{"formula": "Sn2AuCuCa", "sg": "No. 13", "case": "periodic 2/2 multilayer", "xc": "PBEsol", "B0 [GPa]": 70}
{"formula": "In2Cd2AgNaS6", "sg": "No. 6", "case": "periodic 1/1 multilayer", "xc": "PET-OMat-S (machine-learned potential)", "B0 [GPa]": 45}
{"formula": "CdAs2", "sg": "I4122", "xc": "PET-MAD-S 1.6+D3(BJ) (machine-learned potential)", "B0 [GPa]": 44}
{"formula": "LiSePS", "sg": "Pm", "xc": "PET-MAD-S 1.6 (machine-learned potential)", "B0 [GPa]": 31}
{"formula": "Sc2HfZrN4", "sg": "P4/mmm", "case": "1 + 1 superlattice", "xc": "PET-OMAD-S (machine-learned potential)", "B0 [GPa]": 226}
{"formula": "Ni2Co2Ir", "sg": "No. 83", "case": "periodic 1/1 multilayer", "xc": "SevenNet-l3i5 (machine-learned potential)", "B0 [GPa]": 240}
{"formula": "NiCuAg2", "sg": "No. 65", "case": "periodic 1/1 multilayer", "xc": "PET-OMat-S (machine-learned potential)", "B0 [GPa]": 121}
{"formula": "Ga2Pt4VZr", "sg": "No. 187", "case": "periodic 1/1 multilayer", "xc": "PET-OMat-S (machine-learned potential)", "B0 [GPa]": 176}